First-principles data

Task: estimate the ωB97M-V/SMD//B3LYP-D4 with no outer waters result for [MgF(H2O)5]⁺ in aqueous solution (octahedral structure, 2S + 1 = 1).
Answer: WBI(Mg–F) 0.12, lowest Mg–OH2 Wiberg bond index 0.08 and maximum Mg–OH₂ Wiberg bond index 0.09